First-principles data

## Lu₃Ir₂Hg (space group P4/mmm, No. 123)
r2SCAN results
mean Bader effective charge Q_B of Lu: 1.62 e
mean Bader effective charge Q_B of Ir: -1.84 e
mean Bader effective charge Q_B of Hg: -1.17 e

## Li₄MnWO₆ (space group C2, No. 5)
r²SCAN+U shifted to the HSE06 gap results
n(0): 2.04
ion-clamped dielectric constant: 4.15
refractive index at 589 nm: 2.13
long-wavelength birefringence: 0.101
optical anisotropy Δn (589 nm): 0.158
Abbe no.: 11

## HfZrCS (space group P-3m1, No. 164)
r2SCAN results
resistivity × MFP, worst axis: 52.6 ×10⁻¹⁶ Ω m²

## TlAlTe₂ (space group I4/mcm, No. 140)
r²SCAN+rVV10 results
calculated energy gap: 0.88 eV

## Y₈CuAg₂ (space group C2/m, No. 12)
r2SCAN results
first-neighbor distance r(Y–Ag): 2.88 angstrom
first-neighbor distance r(Y–Cu): 2.94 angstrom

## SrCuTeO₅ (space group C2/c, No. 15)
r²SCAN+U results
first-neighbor distance r(Cu–O): 1.92 angstrom
first-neighbor distance r(Te–O): 1.92 angstrom
first-neighbor distance r(Sr–O): 2.50 angstrom

## Ba3SrBi2O9 (space group P-3m1)
r²SCAN shifted to the HSE06 gap results
n(0): 2.15
ion-clamped dielectric constant: 4.62
refractive index at 589 nm: 2.38
long-wavelength birefringence: 0.013
optical anisotropy Δn (589 nm): 0.095
direct optical absorption onset E_onset at 1 μm⁻¹: 2.02 eV

## SrBi₂Ta₂O₉ (space group Cmc2₁, No. 36)
r²SCAN+rVV10 results
electric field gradient (EFG) V_zz at strontium nuclei: -2.61 ×10²¹ V/m²
η of the EFG at Sr: 0.50
absolute value of eQV_zz/h at the strontium nucleus: 19.2 MHz
Sr NQR frequency ν_NQR (highest line): 3.14 MHz
electric field gradient (EFG) V_zz at bismuth nuclei: -44.5 ×10²¹ V/m²
η of the EFG at Bi: 0.36

## K₂Tl₃NpO₆ (space group C2/m, No. 12)
r2SCAN results
first-neighbor distance r(Np–O): 1.96 angstrom
first-neighbor distance r(Tl–O): 2.51 angstrom
first-neighbor distance r(K–O): 2.67 angstrom

## La₄CuNiO₈ (space group C2/m, No. 12)
r²SCAN+U results
net magnetization: 0.00 μ_B/atom

## BaFeH2P3O11 (space group P1)
r²SCAN+U results
energy above the hull (EAH): 0.0 meV atom⁻¹
calculated density: 3.63 g/cc

## Ba₂MgIn₃ (space group Cm, No. 8)
r2SCAN results
mean Bader atomic volume of barium: 31.1 Å³
mean Bader atomic volume of magnesium: 13.3 Å³
mean Bader atomic volume of indium: 41.0 Å³